DFT results

We ran r²SCAN on r²SCAN+rVV10 geometries on one Ne atom in amorphous SiOCN network in which 11% of the atoms are hydrogen (simulation cell Si40O40N18C10H14) (at one cell's lowest site, centred 2.91 Å from the nearest atom of the undisturbed glass, closest contact Ne to H 2.91 Å) (remark: not checked against measurements; the glass is a bond-switching model) and found that its solution energy (relative to the free gas, negative if bound) is -0.06 eV.
We ran rev-vdW-DF2 on r²SCAN+rVV10 geometries on one triplet O2 molecule in amorphous Al2SiO5 network (at one cell's lowest site, centred 2.72 Å from the nearest atom of the undisturbed glass, closest contact O to Al 2.67 Å) (remark: not checked against measurements; a learned potential made the glass; the search can miss sites where the gas takes an electron or reacts) and found that its solution energy (relative to the free gas, negative if bound) is -0.22 eV.